Crystal  System  Theory  Remark  Result
amorphous indium zinc oxide with an atomic In:Zn ratio of 5:1  12 Zn atoms, quenched structure 7, no defects  LAK on r2SCAN geometries  such values missed their lab check; a learned potential made the glass  mean absolute C_Q(⁶⁷Zn) (all sites) 21.7 MHz; mean abs(C_Q) of ⁶⁷Zn (8 sites, Zn–O CN = 4) 22.1 MHz; mean abs(C_Q) of ⁶⁷Zn (4 sites, Zn–O CN = 5) 20.8 MHz
amorphous Ga-Zn oxide (Ga:Zn = 1:2)  48 Zn atoms, defect-free, quenched sample 5  LAK on r2SCAN geometries  such values missed their lab check; a learned potential made the glass  mean absolute C_Q(⁶⁷Zn) (all sites) 26.2 MHz; mean abs(C_Q) of ⁶⁷Zn (3 sites, Zn–O CN = 3) 54.8 MHz; mean abs(C_Q) of ⁶⁷Zn (43 sites, Zn–O CN = 4) 24.3 MHz
amorphous indium zinc oxide with an atomic In:Zn ratio of 2:1  24 Zn atoms, quenched structure 8, no defects  r2SCAN with semicore states  such values missed their lab check; a learned potential made the glass  mean absolute C_Q(⁶⁷Zn) (all sites) 20.7 MHz; mean abs(C_Q) of ⁶⁷Zn (19 sites, Zn–O CN = 4) 21.3 MHz; mean abs(C_Q) of ⁶⁷Zn (5 sites, Zn–O CN = 5) 18.5 MHz
amorphous indium zinc oxide with an atomic In:Zn ratio of 1:1  36 Zn atoms, quenched structure 6, no defects  LAK on r2SCAN geometries  such values missed their lab check; a learned potential made the glass  mean absolute C_Q(⁶⁷Zn) (all sites) 22.8 MHz; mean abs(C_Q) of ⁶⁷Zn (30 sites, Zn–O CN = 4) 23.7 MHz; mean abs(C_Q) of ⁶⁷Zn (5 sites, Zn–O CN = 5) 20.0 MHz